| Formula | Space group | Case | Functional | Remark | Surface energy per unit area [J m⁻²] |
|---|---|---|---|---|---|
| CaAl2Ge2 | No. 164 | (11-20) facet, t_film = 6.3 Å | PET-MAD-S 1.6 (machine-learned potential) | - | 1.02 |
| VMoGe4 | No. 11 | (100) facet, t_film = 12.6 Å | PET-MAD-S 1.6 (machine-learned potential) | - | 1.78 |
| PtPd2 | No. 139 | (001) facet, t_film = 5.9 Å | DFT (r2SCAN) | - | 1.78 |
| half-Heusler TiPtGe | - | (110) facet, t_film = 6.3 Å | DFT (PBEsol) | - | 2.17 |
| ZnSiAsSb | No. 160 | (11-20) facet, t_film = 8.2 Å | DFT (PBEsol) | - | 0.63 |
| ordered InP0.5As0.5 | No. 160 | (11-20) facet, t_film = 4.2 Å | PBEsol+D3 | doubtful: it includes the strain energy of another functional's geometry | 0.64 |
| Ga3P2As | Imm2 | (010) surface, 17.8 Å film | SCAN | doubtful: it includes the strain energy of another functional's geometry | 0.91 |
| PbCdSeTe | R3m | (11-20) surface, 8.5 Å film | DFT (LDA) | - | 0.40 |